Calculated properties

At the transition-state theory on rev-vdW-DF2//r2SCAN+rVV10 level, the reaction Ru(chd)(CO)2* + H2 → Ru(chd)(CO)2(H2) (which leaves the surface) on amorphous MoO3 with 4.1 OH per nm² (a model of molybdenum's native oxide), carrying the product of Ru(chd)(CO)3 → Ru(chd)(CO)2* + CO (1.46 nm² surface unit cell, gas-phase pressure of 10 Pa) (remark: not checked against measurements; its electronic state is in doubt; one patch of a glass that a learned potential made; the precursor's own reaction is doubtful) shows an Arrhenius activation energy for product desorption into the gas phase at 250 °C of 0.70 eV and a log10 k_des (k_des in s⁻¹) for the gaseous product at 250 °C of 10.0.

At the transition-state theory on r2SCAN+rVV10 level, the reaction HfCl4 → HfCl3* + Cl* at a full inhibitor layer of benzotriazole (bound by benzotriazole + OH* → C6H4N3* + H2O; 4.2 per nm²), less one molecule per cell, on amorphous HfO2 with 6.7 OH per nm² (1.19 nm² cell, gas at 10 Pa) (remark: not checked against measurements; from a constrained structure, not a true saddle; one patch of a glass that a learned potential made; other bonds change too; the product can fall back, so it assumes a further step that takes 1 s; the top may be a constrained point on the way into the layer; with estimated vibrations) shows a log10 of the site-normalized net reaction rate in s⁻¹ at 150 °C, with competing channels neglected of 1.5, a log10 of the site-normalized net reaction rate in s⁻¹ at 250 °C, with competing channels neglected of -1.1 and a log10 of the site-normalized net reaction rate in s⁻¹ at 350 °C, with competing channels neglected of -3.1.

At the optB88-vdW//r2SCAN+rVV10 level, the reaction O-H* + HfCp(NMe2)3 → O-Hf(NMe2)3* + CpH (HfCp(NMe2)3 = (cyclopentadienyl)tris(dimethylamido)hafnium) on a-InGaZnO4 with an OH site density of 6.9 sites/nm² (1.16 nm² periodic slab model) (remark: not checked against measurements; one patch of a glass that a learned potential made; the slab has a lower form) shows an energy change of reaction from isolated reactants to adsorbed products of -2.50 eV, a reaction energy including product desorption, relative to the separated reactants of -2.09 eV, an E(separated products) − E(separated reactants), with the surface annealed of -2.37 eV and a ΔE_des (gaseous product) of 0.40 eV.

At the transition-state theory on HSE06-D3(BJ)//r2SCAN+rVV10 level, the reaction O-H* + Ru(tmm)(CO)3 → O-Ru(CO)3(tmm·H)* (Ru(tmm)(CO)3 = tricarbonyl(trimethylenemethane)ruthenium) at a full inhibitor layer of butylphosphonic acid (bound by BuPO3H2 → PC4H10O3* + H*; 2.8 per nm²), less one molecule per cell, on wurtzite CoO(0001) with 5.7 bridging OH per nm² (a model of cobalt's native oxide) (1.40 nm² cell, gas at 10 Pa) (remark: not checked against measurements; the product can fall back, so it assumes a further step that takes 1 s; the reference layer relaxed to a lower form; with estimated vibrations) shows a log10 of the site-normalized net reaction rate in s⁻¹ at 150 °C, with competing channels neglected of -10.4, a log10 of the site-normalized net reaction rate in s⁻¹ at 250 °C, with competing channels neglected of -10.6 and a log10 of the site-normalized net reaction rate in s⁻¹ at 350 °C, with competing channels neglected of -11.1.

According to r2SCAN+rVV10, the reaction MoF6 → MoF5* + F* at a full inhibitor layer of (dimethylamino)trimethylsilane (bound by SiMe3(NMe2) → SiC5H14N* + ½ H2; 2.0 per nm²) on bare W(110) (1.48 nm² cell) (remark: an unconfirmed saddle; the inhibitors move aside, over an unknown barrier) has a length of the reacting Mo–F bond in the transition-state structure of 2.87 Å and a length of the reacting F–W bond in the transition-state structure of 1.98 Å.

At the transition-state theory on ωB97M-V//r2SCAN+rVV10 level, the reaction Si3H8 → SiH(SiH3)2* + H* (opening one of the surface's Si-Si bonds) on Si(110) surface with each topmost Si atom capped by one hydrogen atom (1.25 nm² surface unit cell, gas-phase pressure of 10 Pa) (remark: r2SCAN+rVV10 missed its lab check on sticking probabilities; the product can fall back, so it assumes a further step that takes 1 s; with estimated vibrations) shows a log10 of the site-normalized net reaction rate in s⁻¹ at 150 °C, with competing channels neglected of -29.4, a log10 of the site-normalized net reaction rate in s⁻¹ at 250 °C, with competing channels neglected of -23.8, a log10 of the site-normalized net reaction rate in s⁻¹ at 350 °C, with competing channels neglected of -20.0 and a log10 of the site-normalized net reaction rate in s⁻¹ at 450 °C, with competing channels neglected of -17.5.

At the r2SCAN+rVV10 level, tris(acetylacetonato)iridium adsorbed on NH2/NH-terminated amorphous Si3N4 (4.3 NH2/nm², 4.3 NH/nm²) (2.33 nm² periodic slab model) (remark: one patch of a glass that a learned potential made; the slab has a lower form) shows a shortest O–H distance between the molecule and the surface (O in the molecule, H in the surface) of 2.24 Å and an adsorbate net charge from Bader analysis of -0.04 e.

At the r2SCAN+rVV10 level, the reaction Ru(EtCp)2 → C14H17Ru* + H* (by C-H scission; Ru(EtCp)2 = bis(ethylcyclopentadienyl)ruthenium) at a full inhibitor layer of butyl(dimethylamino)dimethylsilane (bound by SiMe2(nBu)(NMe2) → SiC8H20N* + ½ H2; 1.3 per nm²) on bare Cu(111) (1.48 nm² cell) (remark: an unconfirmed saddle) shows a length of the reacting C–H bond in the transition-state structure of 1.76 Å, a length of the reacting H–Cu bond in the transition-state structure of 1.58 Å and a length of the reacting C–Cu bond in the transition-state structure of 2.00 Å.

At the r2SCAN+rVV10 level, the reaction MoO2Cl2 → MoOCl2* + O* at a full inhibitor layer of butanal (bound by butanal → C4H7O* + ½ H2; 3.8 per nm²) on clean Ru(0001) (1.57 nm² periodic slab model) (remark: not checked against measurements; the inhibitors move aside, over an unknown barrier) shows an energy change of reaction from isolated reactants to adsorbed products of -1.44 eV.

At the r2SCAN+rVV10 level, Mo(CO)6 adsorbed on a full inhibitor layer of butyltrihydroxysilane (bound by Si(nBu)(OH)3 → SiC4H11O3* + ½ H2; 5.2 per nm²), less one molecule per cell, on clean Mo(110) (1.54 nm² periodic slab model) (remark: not checked against measurements; the reference layer relaxed to a lower form) shows a molecular adsorption energy (negative if bound) of -0.47 eV.

At the transition-state theory on HSE06-D3(BJ)//r2SCAN+rVV10 level, the reaction Ru(cymene)(chd·H)* + H2 → Ru(chd·H)(H2)* + cymene (with the co-reactant's H-H bond parted) on amorphous Ta2O5 with 4.7 OH per nm², carrying the product of O-H* + Ru(cymene)(chd) → O-Ru(cymene)(chd·H)* (1.27 nm² cell, gas at 10 Pa) (remark: not checked against measurements; a lower path may exist; an approximate top, which may be no true saddle; an unconfirmed saddle; one patch of a glass that a learned potential made; the slab has a lower form; with estimated vibrations) shows a log10 of the site-normalized net reaction rate in s⁻¹ at 150 °C, with competing channels neglected of -9.8, a log10 of the site-normalized net reaction rate in s⁻¹ at 250 °C, with competing channels neglected of -7.3, a log10 of the site-normalized net reaction rate in s⁻¹ at 350 °C, with competing channels neglected of -5.6 and a log10 of the site-normalized net reaction rate in s⁻¹ at 450 °C, with competing channels neglected of -4.3.

At the r2SCAN+rVV10 level, the reaction O-H* + Mn(iPr-amd)2 → O-Mn(iPr-amd)* + HiPr-amd (Mn(iPr-amd)2 = bis(N,N'-diisopropylacetamidinato)manganese) on SiOCH, modeled as methylated amorphous SiO2 with 2.8 Si-CH3 and 1.4 OH per nm² (1.45 nm² periodic slab model) (remark: not checked against measurements; one patch of a glass that a learned potential made; the slab may have a lower form) shows an energy change of reaction from isolated reactants to adsorbed products of -1.98 eV, a reaction energy including product desorption, relative to the separated reactants of -0.33 eV and a ΔE_des (gaseous product) of 1.65 eV.

At the rev-vdW-DF2//r2SCAN+rVV10 level, bis(ethylcyclopentadienyl)ruthenium adsorbed on a full inhibitor layer of butanal (bound by butanal → C4H7O* + ½ H2; 6.1 per nm²), less one molecule per cell, on bare Co(0001) (1.47 nm² cell) (remark: not checked against measurements; the reference layer relaxed to a lower form) shows a molecular adsorption energy (negative if bound) of -0.46 eV.

At the transition-state theory on rev-vdW-DF2//r2SCAN+rVV10 level, the reaction [C6H5N]H* + Mn(iPr-amd)2 → [C6H5N]Mn(iPr-amd)* + HiPr-amd (Mn(iPr-amd)2 = bis(N,N'-diisopropylacetamidinato)manganese) at a full inhibitor layer of aniline (bound by aniline → C6H6N* + ½ H2; 4.5 per nm²) on bare (100) face of TiN (1.78 nm² surface unit cell, gas-phase pressure of 10 Pa) (remark: not checked against measurements; a structure isn't fully relaxed; from a constrained structure, not a true saddle; with estimated vibrations) shows an Arrhenius activation energy Ea with the adsorbed state as initial state, T = 250 °C of 5.45 eV, a log k (base 10, k in s⁻¹) for the surface reaction from the adsorbed state at 250 °C of -40.5 and a log10 γ (γ = reaction probability per collision) at 250 °C of -56.3.

At the HSE06-D3(BJ)//r2SCAN+rVV10 level, the reaction MoOCl4 → MoCl4* + O* on Si0.5Ge0.5(100)-(2×1), with one H on each dimer atom (1.22 nm² cell) (remark: not checked against measurements; one random arrangement of the alloy; other bonds change too) shows a reaction energy before product desorption, relative to the separated reactants, with the surface annealed of -2.12 eV.

According to transition-state theory on rev-vdW-DF2//r2SCAN+rVV10, the reaction Hf(NMe2)4 → Hf(NMe2)3* + NMe2* (Hf(NMe2)4 = tetrakis(dimethylamido)hafnium) at a full inhibitor layer of aniline (bound by aniline → C6H6N* + H*; 3.6 per nm²) on clean CoSi2(111) terminated by a Si-Co-Si trilayer (1.10 nm² surface unit cell, gas-phase pressure of 10 Pa) (remark: not checked against measurements; a surface atom is drawn up, over an unknown barrier; from a constrained structure, not a true saddle; with estimated vibrations) has an Arrhenius activation energy Ea with the adsorbed state as initial state, T = 250 °C of 3.86 eV, a log k (base 10, k in s⁻¹) for the surface reaction from the adsorbed state at 250 °C of -29.8 and a log10 γ (γ = reaction probability per collision) at 250 °C of -43.7.

At the transition-state theory on HSE06-D3(BJ)//r2SCAN+rVV10 level, the reaction N-H* + Ru(EtCp)2 → N-Ru(EtCp)* + EtCpH (Ru(EtCp)2 = bis(ethylcyclopentadienyl)ruthenium) at a full inhibitor layer of (dimethylamino)trimethylsilane (bound by SiMe3(NMe2) + H* → SiC3H9* + C2H7N; 2.5 per nm²), less one molecule per cell, on amorphous Si2N2O surface terminated with 1.7 NH2, 3.4 OH and 3.4 NH groups per nm² (1.18 nm² surface unit cell, gas-phase pressure of 10 Pa) (remark: not checked against measurements; its edge-sharing tetrahedra may be unusually reactive; one patch of a glass that a learned potential made; the slab has a lower form; with estimated vibrations) shows a log k (base 10, k in s⁻¹) for the surface reaction from the adsorbed state at 250 °C of -15.3.

At the transition-state theory on optB88-vdW//r2SCAN+rVV10 level, the reaction MoO2Cl2 → MoO2Cl* + Cl* at a full inhibitor layer of (dimethylamino)trimethylsilane (bound by SiMe3(NMe2) → SiC5H14N* + ½ H2; 1.9 per nm²), less one molecule per cell, on bare Ir(111) (1.59 nm² cell, gas at 10 Pa) (remark: not checked against measurements; the product can fall back, so it assumes a further step that takes 1 s; with estimated vibrations) shows a log10 of the site-normalized net reaction rate in s⁻¹ at 250 °C, with competing channels neglected of 0.9, a log10 of the site-normalized net reaction rate in s⁻¹ at 400 °C, with competing channels neglected of 0.8 and a log10 of the site-normalized net reaction rate in s⁻¹ at 550 °C, with competing channels neglected of -0.7.

According to transition-state theory on r2SCAN+rVV10, the reaction [C6H6N]* + Ta(NMe2)5 → NMe2* + [C6H6N]Ta(NMe2)4* (Ta(NMe2)5 = pentakis(dimethylamido)tantalum) at a full inhibitor layer of aniline (bound by aniline → C6H6N* + ½ H2; 3.9 per nm²) on distorted cubic TaN(100), bare (1.54 nm² surface unit cell, gas-phase pressure of 10 Pa) (remark: not checked against measurements; from a constrained structure, not a true saddle; its electronic state is in doubt; the final products' energy is unknown; the ideal slab's distortion is peculiar to this cell; with estimated vibrations) has a log10 of the site-normalized net reaction rate in s⁻¹ at 150 °C, with competing channels neglected of -89.0, a log10 of the site-normalized net reaction rate in s⁻¹ at 250 °C, with competing channels neglected of -73.1 and a log10 of the site-normalized net reaction rate in s⁻¹ at 350 °C, with competing channels neglected of -62.2.

At the transition-state theory on rev-vdW-DF2//r2SCAN+rVV10 level, the reaction C8H11O3Si* + H* → C8H12O3Si at a full inhibitor layer of trimethoxy(phenyl)silane (bound by SiPh(OMe)3 + H* → SiC8H11O2* + CH4O; 1.8 per nm²) on a-Al2O3 with an OH site density of 7.2 sites/nm² (1.11 nm² periodic slab model) (remark: r2SCAN+rVV10 missed its lab check on layers' densities and losses; one patch of a glass that a learned potential made; the slab has a lower form) shows an Arrhenius activation energy of the forward reaction at 250 °C of 0.47 eV, a log10 of the forward reaction rate constant in s⁻¹, T = 250 °C of 8.4, a base-10 logarithm of the reverse rate coefficient in s⁻¹ at 250 °C of 12.8, an Arrhenius activation energy for product desorption into the gas phase at 250 °C of 1.18 eV and a log10 k_des (k_des in s⁻¹) for the gaseous product at 250 °C of 8.8.